According to r²SCAN and r²SCAN+rVV10, BaCuAs in P-6m2 has a highest polar longitudinal frequency of 203 cm-1. At the r²SCAN+U and HSE06 level, CoSrGe2O6 in C2/c shows a highest polar longitudinal frequency of 862 cm-1. At the r²SCAN level, TlRbO2 in R-3m shows a highest polar longitudinal frequency of 430 cm-1. At the r²SCAN and HSE06 level, Cu5Li2Si4O14 in P-1 shows a highest polar longitudinal frequency of 1076 cm-1. According to r²SCAN+U and HSE06, cubic Mn3B7O13I boracite has a highest polar longitudinal frequency of 1223 cm-1. At the r²SCAN and r²SCAN+rVV10 level, LiAsF6·3H2O in P63mc shows a highest polar longitudinal frequency of 3809 cm-1. As measured, ZrO2 (fluorite, Fm-3m) has a zone-centre LO phonon of 680 cm⁻¹. According to r²SCAN, monoclinic ZrO2 in P21/c has a highest polar longitudinal frequency of 806 cm-1. According to r²SCAN and r²SCAN+rVV10, Ca4Sb2Te in I-42d has a highest polar longitudinal frequency of 216 cm-1. At the r²SCAN level, Ta2Ru3Sn2 in R3m shows a highest polar longitudinal frequency of 279 cm-1. At the r²SCAN+U and HSE06 level, MnCs2F6 in Fm-3m shows a highest polar longitudinal frequency of 660 cm-1. According to r²SCAN+U and HSE06, Sr6MnInB6O18 in P-1 has a highest polar longitudinal frequency of 1368 cm-1. At the r²SCAN level, GaZn2AgS4 in I-42m shows a highest polar longitudinal frequency of 387 cm-1.